At the PW91 level, ordered Hf0.25Ti0.75Si in Pmn21 (-1.5% biaxial strain in the (001) plane) (remark: doubtful: the average over energy may be far from the value at the Fermi level itself, and can even change the other way) shows a N(E) within ~0.4 eV of E_F of 0.382 states/eV per atom.
At the PBE+D3(BJ) level, MoWV2S8 in P-6m2 shows a N(E) within ~0.4 eV of E_F of 0.296 states/eV per atom, a spin polarization around the Fermi energy of -19.33 % and a highest spin moment of any atom of 0.608 μB.
At the DFT (PBEsol) level, C7Si5 in P3m1 shows a N(E) within ~0.4 eV of E_F of 0.182 states/eV per atom.
According to r2SCAN meta-GGA, TiZrHfN3 in P3m1 has a N(E) within ~0.4 eV of E_F of 0.343 states/eV per atom.
According to DFT (PBE), ordered ZnSe0.5Te0.5 in P2/m (on the lattice of Mn2SeTe) (remark: doubtful) has a N(E) within ~0.4 eV of E_F of 0.345 states/eV per atom.
According to DFT (PBE), TiNb2HfO8 in Cmm2 (-3% uniaxial strain along [001]) (remark: doubtful) has a N(E) within ~0.4 eV of E_F of 0.494 states/eV per atom.
According to DFT (PBE), Co8Ta3Ti in P3m1 has a N(E) within ~0.4 eV of E_F of 1.360 states/eV per atom.
According to DFT (PBE), NiCoRu2Si8 in Cm (+2% uniaxial strain along [010]) has a N(E) within ~0.4 eV of E_F of 0.318 states/eV per atom.